Computed values

SrRh2As2 [P21/c], (001) surface, 16.7 Å film
functional: MACE-MPA-0 (machine-learned potential)
surface energy per unit area: 0.73 J/m^2

magnesium hafnium oxide Mg2HfO4 [C2/m]
functional: SevenNet-0 (machine-learned potential)
heat of formation: -3.04 eV per atom

barium palladium aluminum antimonide Ba2Pd6AlSb [R-3m], (11-20) facet, 13.7 Å thick film
functional: r2SCAN+SOC
remark: doubtful: the cells may differ in a second way, such as a distortion that only some of them made, so their differences needn't come from the stated change
work function: 3.92 eV

Pt-Pd-Au compound PtPd6Au [P4/mmm], neutral Pd vacancy (next to 2 Au, 8 Pd and 2 Pt), calculated in a cell of 32 atoms
functional: HSE06
average DOS within approximately ±0.4 eV of the Fermi level: 1.015 states/eV per atom

W3MoS5Te3 [Pm], N-for-S substitution (site 4 of 5), 1 out of 10
functional: MACE-MPA-0+D3(BJ) (machine-learned potential)
ΔE_sub: 1.72 eV

Rh-Ag compound RhAg8 [I4/mmm]
functional: PBEsol
average DOS within approximately ±0.2 eV of the Fermi level: 0.393 states/eV per atom

ordered Hf0.75Ti0.25C [C2/m], Ta-for-Ti substitution, 1 out of 6
functional: BEEF-vdW
average DOS within approximately ±0.4 eV of the Fermi level: 0.160 states/eV per atom

ordered TiIn0.8Al0.2 [P4/mmm], (101) facet, 8.7 Å thick film
functional: r2SCAN+SOC
work function: 3.67 eV